First-principles data

| crystal | symmetry | theory | result |
|---|---|---|---|
| As1 K1 O8 P2 | P3̄ | DFT (r2SCAN) | principal EFG component V_zz at the K site 2.52 ×10²¹ V/m²; EFG asymmetry (K) 0.00; K quadrupolar coupling constant C_Q (absolute value) 3.67 MHz; highest K NQR frequency 1.84 MHz; principal EFG component V_zz at the As site 0.32 ×10²¹ V/m²; EFG asymmetry (As) 0.00 |
| Fr2S2 | Immm | r2SCAN+rVV10 | electron effective mass along c 0.47 mₑ; m_e* along a 0.50 mₑ; electron effective mass along [010] 0.65 mₑ |